Computed values

| Formula | Symmetry | System | observed | Theory | Remark | Result |
|---|---|---|---|---|---|---|
| TaRh | P21/m | - | - | r2SCAN | - | d_min(Rh–any atom) 2.605 angstrom |
| orthorhombic CrB | - | sheared by +3% between the [001] and [010] axes | unstrained CrB (orthorhombic, Bf type, Cmcm): band gap 0 eV (metallic, no gap) | r2SCAN+rVV10 | - | computed bandgap energy 0.0 eV |
| Cu₂ZnGeTe₄ | #39 | - | - | r2SCAN | - | computed bandgap energy 0.0 eV |
| LiSnNO | #59 | - | - | HSE06 | - | computed bandgap energy 2.4 eV |
| Co4Pt6Ni2CuAu3 | P1 | - | - | HSE06 | - | net spin moment 0.7 μB per atom |
| Na2HgSiSSe3 | Cm | - | - | PBEsol | - | cell volume per atom 25 Å³ per atom |
| ZrTi4N5 | I4/mmm | - | - | PBEsol | - | cell volume per atom 10 Å³ per atom |
| TiSSe | I212121 | +2% uniaxial strain along [010] | - | LDA | - | cell volume per atom 24 Å³ per atom |
| InAlS₂Se | #36 | under biaxial strain of -1.5% in the (010) plane | - | r2SCAN+D3(BJ) | doubtful | hole effective mass (harmonic mean over directions) 0.855 m_0 |
| YIrAl | P-62m | on the lattice of UIrAl | - | HISS | - | computed bandgap energy 0.0 eV |
| Cs₃BiAs₆Se₁₂ | #147 | - | - | PET-OMat-S (machine-learned potential) | - | C44 3.42 GPa; νH 0.243; longitudinal acoustic velocity (polycrystalline average) 1.975 km/s; polycrystalline shear wave velocity 1.150 km/s; Debye temperature from elastic constants 115.9 K |
| Mo₈Cr | #139 | - | - | PBEsol | - | min. optical phonon freq. at Γ (imag. as negative) 145.9 cm^-1 |